First-principles data

tetragonal Ca2Mg5Y in I4/mmm, (100)-oriented surface, 10.7 Å thick layer by LDA → electronic DOS in a window of about ±0.2 eV centered on the Fermi energy 0.768 states/eV per atom
SnGe11 in C2, Sb substituting for Ge (site 4 of 6), 1 in 22 by SevenNet-l3i5 (machine-learned potential) → substitution energy E_sub 0.10 eV
trigonal RuPdPtO6 in P312 by LDA (remark: doubtful: it includes the strain energy of another functional's geometry) → ΔH_mix relative to RuPd2O6 (P-31m) and RuPt2O6 (P-31m) -3.603 meV/atom
rhombohedral Sc6TaO12 in R-3, (10-11)-oriented surface, 11.8 Å thick layer by GAM → electronic DOS in a window of about ±0.2 eV centered on the Fermi energy 0.499 states/eV per atom